Calculated properties

1. BN (Fmm2), sheet, 1 layer: rev-vdW-DF2 average electron effective mass 0.96 m_e
2. chalcopyrite AlAgTe2: PW91 average electron effective mass 0.11 m_e
3. PdAs2 (C2/c): PBE average electron effective mass 0.20 m_e
4. In5AlTe6, sheet: r²SCAN average electron effective mass 0.39 m_e
5. Al4ZnMgO8 (F-43m): RPBE average electron effective mass 0.36 m_e
6. GeBi2Te4 (R-3m): rVV10 average electron effective mass 0.12 m_e
7. SnGe2SiO8 (P2): r²SCAN average electron effective mass 0.24 m_e
8. AlGa2InO6 (R3): PBEsol average electron effective mass 0.24 m_e
9. Sc2GeSiO7 (Cm): PBE average electron effective mass 2.34 m_e
10. Sn2S3Se (Cm), 2D sheet, 2 monolayers: PBE+D3(BJ) (remark: doubtful) average electron effective mass 0.38 m_e
11. Sn3Bi4GeO14 (R-3m): PBE average electron effective mass 0.40 m_e
12. Zn2GaScIn2O8 (Pm): PBE average electron effective mass 0.24 m_e
13. SnGeSi14 (Amm2): PBE average electron effective mass 0.28 m_e
14. ZnSiCS (R3m): PBEsol+D3(BJ) average electron effective mass 0.31 m_e
15. Zn2SO (P4/mmm): r²SCAN (remark: doubtful: the gap is so narrow that the bands may be inverted) average electron effective mass 0.26 m_e
16. InB2Al3P6 (Cm): rSCAN average electron effective mass 0.35 m_e
17. Mg3ZnSiGeO8 (P3m1): PBEsol average electron effective mass 0.36 m_e
18. W2Te3S (Cm): rev-vdW-DF2 average electron effective mass 0.60 m_e
19. Sn2Ge6S3Se5 (Pm), 2D sheet, 2 monolayers: LDA average electron effective mass 0.27 m_e
20. Ta2SnCaO7 (Imma): LDA average electron effective mass 0.81 m_e
21. AlInO3 (R3c): PBE+D3 average electron effective mass 0.28 m_e
22. LuBiV2O8 (I-4): PBE+U average electron effective mass 2.71 m_e
23. AgCu3Br4 (P-43m): PBEsol average electron effective mass 0.11 m_e
24. BiTeI (P3m1), sheet, 3 layers: LDA average electron effective mass 0.64 m_e